Simulation summary

Mn₃IrN in P4̄m2 by PBE → net spin moment 0.00 μB/atom
In₂GaTe₃ in Immm by PBEsol → D(E) averaged from about 0.2 eV below to about 0.2 eV above E_F 0.421 states/eV per atom
NiZnInBi in P3m1 by PET-MAD-S 1.6 (machine-learned potential) → average volume per atom 20.3 A^3/atom
Na2NiO2 in P-3m1 by PBE → largest atomic spin magnetic moment 1.039 μ_B